Within rev-vdW-DF2, skutterudite RhP3 (remark: not checked against measurements) is found to have a formation enthalpy (from solid Rh and black phosphorus) of -0.60 eV per atom.